DFT results

Task: estimate the r²SCAN+rVV10 with HSE06 band edges result for the Cl$_\text{i}$ defect in tungstenite (WS$_2$) (space group P6$_3$/mmc) (remark: a lower state may be missing).
Answer: max. stable charge state q 1 e and minimum stable charge q$_{min}$ -1 e

Q: What does binary-encounter-Bethe (BEB) theory on Hartree-Fock orbitals with an ωB97M-V threshold give for gaseous As(SiH3) (name: (silyl)arsenic) (remark: not checked against measurements)?
A: The peak total electron-impact ionisation cross-section is 8.89 Å² and the electron kinetic energy at the ionisation cross-section peak (E$_{peak}$) is 54 eV.

Q: What does RPBE on rescaled PBEsol geometries give for ruthenium as a solute on the (111) face of Cu (space group Fm$\bar{3}$m) (unreconstructed, with the A step (close-packed, with a square microfacet), on the vicinal (557) surface with terraces 12.4 Å wide, one Ru per 7.6 Å of step, with Ru in place of a step-edge Cu atom)?
A: The local magnetic moment on Ru is 1.2 μB.

Q: What does DFT-LDA give for lanthanum- and yttrium-doped Pca2_1 HfO$_2$ with the two dopants on 6.25% and 6.25% of the cation sites respectively and 3.12% of the O sites vacant for charge compensation (stress-free, one quasi-random Hf28La2Y2O62 cell, uniform polarization reversal with the polar and spacer layers swapping roles) (remark: not checked against measurements)?
A: The ferroelectric switching energy barrier is 66.9 meV per formula unit, the energy of the switched state referenced to the as-built state, dopants staying on the same sites is 58.0 meV per formula unit and the half the switched polarization along c is 43.8 μC/cm2.

Q: What does DFT (r2SCAN) give for interstitial Ga diffusion in Si (path: the lowest for long-range travel, charge +1) (remark: this method missed its lab check)?
A: The activation volume for migration (positive when the barrier increases with pressure) is 2.8 Å³, the dE_m/dε for in-plane biaxial strain, (001) plane (ε > 0 in tension) is -22 meV/%, the lower limit over orientations of the slope of hopping barrier versus tensile strain, uniaxial loading along [110] is -64 meV/% and the upper limit over orientations of the slope of hopping barrier versus tensile strain, uniaxial loading along [110] is 44 meV/%.

Q: What does HSE06 ΔSCF on r²SCAN geometries give for a nearest-neighbor V$_\text{O}$–H$_\text{i}$ pair in alpha-quartz SiO$_2$ (charge +1, atom: Si with 1 H at 1.47 Å and 3 O at 1.62 Å, 1.5 Å from the defect) (remark: such values missed their lab check; the frozen core may make Si's shifts 10 to 20% too large)?
A: The Si 2p binding energy shift with respect to the pristine bulk is -0.04 eV.

Task: estimate the DFT (PBEsol) result for amorphous-phase Ir$_{65}$N$_{35}$ (melt-quenched) (remark: some light atoms bonded to each other; partly a metal with trapped N2 molecules; its elements have begun to separate, so it may depend on the cell's size; not fully relaxed; a learned potential made the glass).
Answer: density d 14.8 g/cm^3

Task: estimate the LAK on r²SCAN geometries result for an O atom (bonded to 1 In and 2 Ga at 1.80 to 2.14 Å) in amorphous 1:4:1 indium-gallium-zinc oxide (defect-free, quenched sample 1) (remark: such values missed their lab check; a learned potential made the glass).
Answer: ¹⁷O quadrupole coupling C_Q (eQV_zz/h) 5.04 MHz

Q: What does a collision-limit estimate on PBE0-D3(BJ) give for the gas-phase reaction SiCl3(NMe2) → SiCl3 + NMe2 (remark: not checked against measurements)?
A: The log10 of the upper-bound first-order rate constant (s⁻¹) in the high-pressure limit at 200 °C is -22.8, the log10 of the upper-bound first-order rate constant (s⁻¹) in the high-pressure limit at 300 °C is -15.4 and the log10 of the upper-bound first-order rate constant (s⁻¹) in the high-pressure limit at 400 °C is -10.2.

Q: What does r²SCAN-D4/SMD//B3LYP-D4 with no outer waters give for the aqueous conversion of [Cu(C2H7NO)2(H2O)2]²⁺ (octahedral, doublet, ligand bound by 2 alcohol OH and 2 amine N, protonated at coordinated alcohol O ×2) to [Cu(C2H7NO)2(H2O)3]²⁺ (octahedral, doublet, ligand bound by 1 alcohol OH and 2 amine N, protonated at alcohol O and coordinated alcohol O) (balanced by liquid water; ligand, in any protonation state: ethanolamine) (remark: not checked against measurements)?
A: The standard Gibbs free energy change at 25 °C is 11.0 kJ/mol.

Q: What does rev-vdW-DF2 give for the surface reaction SiH$_4$* → SiH$_3$* + H* over Rh(111) in the presence of 1.3 adsorbed acac groups per nm² (1.57 nm² cell, acac: acetylacetonate) (remark: this method missed its lab check on clean surfaces' barriers; the path may rise further; only an estimate, as no saddle converged; further bonds break past the saddle)?
A: The E$_{TS}$ − E(gas-phase reactant) is -0.17 eV.

Task: estimate the RPBE on rescaled rev-vdW-DF2 geometries result for a single Mo-for-Co substitution 0.1 Å under the mixed Co–Si termination of CoSi(100) (remark: the same calculation in rev-vdW-DF2 missed its lab check on pure metals; the clean slab may be magnetic).
Answer: substitution energy of Mo for Co relative to solid Mo and ferromagnetic bulk Co 1.18 eV

Task: estimate the ωB97M-V//ωB97X-D3(BJ) result for dissociative electron ionisation of an isolated MoOClBr molecule into MoOCl⁺, atomic bromine and 2 outgoing electrons (remark: not checked against measurements).
Answer: thermochemical reaction threshold ΔE(0 K) 11.97 eV

Q: What does r²SCAN ΔSCF give for an In atom (with a share of the trapped electrons; neighbours O at 2.08, 2.12 and 2.15 Å; nearest metal In at 2.96 Å; 5.43 Å from the defect) at interstitial H (charge -1; as a hydroxyl; nearest metals Ga at 2.5 Å, In at 2.6 Å, Zn at 2.8 Å, In at 3.0 Å and In at 3.1 Å) in low-density amorphous InGaZnO$_4$ (5.24 g/cm³) (remark: not checked against measurements; a learned potential made the glass; metals trap two of the electrons, and in HSE06 such forms are almost never as stable as charge +1; without the cell's charged background, about 0.2 eV higher per unit of positive charge)?
A: The In 3d core-level shift (CLS) from the mean In binding energy in the pristine film is -0.50 eV.

Q: What does binary-encounter-Bethe (BEB) theory on Hartree-Fock orbitals with an ωB97M-V threshold give for gaseous AsS (name: arsenic monosulfide) (remark: not checked against measurements)?
A: The electron-impact ionization rate constant (Maxwellian EEDF, T$_e$ = 2 eV) is 5e-16 m³/s, the electron-impact ionization rate constant (Maxwellian EEDF, T$_e$ = 3 eV) is 3.1e-15 m³/s, the electron-impact ionization rate constant (Maxwellian EEDF, T$_e$ = 5 eV) is 1.6e-14 m³/s and the electron-impact ionization rate constant (Maxwellian EEDF, T$_e$ = 10 eV) is 6.9e-14 m³/s.

Q: What does LAK on r²SCAN geometries give for an O atom (neighbours Ga at 1.86 Å (which has 5 O), Ga at 1.90 Å (5 O), In at 2.12 Å (4 O); 3.18 Å from the defect) at an O vacancy (charge +1; the missing O was bonded to 1 In and 3 Ga; nearest metals In at 2.0 Å, Ga at 2.1 Å, Ga at 2.2 Å, Ga at 2.4 Å and Ga at 3.1 Å) in amorphous In-Ga oxide (In:Ga = 1:2) (remark: not checked against measurements; a learned potential made the glass; this form is never the stable one in HSE06)?
A: The A$_{iso}$(¹⁷O) is -88.0 MHz, the principal ¹⁷O HFCC (smallest in magnitude) is -76.0 MHz, the ¹⁷O hyperfine principal value (intermediate in magnitude) is -77.0 MHz and the ¹⁷O hyperfine principal value (largest in magnitude) is -113 MHz.